* α-cristobalite SiO2(101) with 4.9 single silanols per nm², Ti atom (in C12H21O5Ti; bonded to 2 O and 3 C, and to O of the surface) of the adsorbed product of the step O-Ti(C5Me5)(OMe)2* + O3 → O-Ti(OMe)2(C5Me5O3)* (earlier: Ti(C5Me5)(OMe)3 binds at O-H and loses OMe as MeOH), coverage 0.61 per nm²: r2SCAN+rVV10 (remark: the product may have lower forms) titanium–oxygen bond length 1.83 angstrom, Ti-C bond length (min) 2.18 angstrom, maximum bond distance r$_{max}$(Ti–C) 2.65 angstrom, adsorbate–substrate bond distance d(Ti–O) 1.82 angstrom, perpendicular height above the outermost heavy atom of the adsorbate-free substrate 1.5 angstrom